Calculated properties

HSE06 gives a H_i-O_i pair in cubic Y2O3 (charge 0, spin 1/2, about C1 symmetry, nucleus: Y with 6 O at 2.25 to 2.30 Å, 4.18 Å from the atom with the most spin) (remark: this charge is never the stable one; the isotropic part lacks core polarization) a ⁸⁹Y isotropic hyperfine coupling constant of -4.15 MHz and an anisotropic ⁸⁹Y hyperfine parameter b (A∥ = a + 2b) of -1.71 MHz.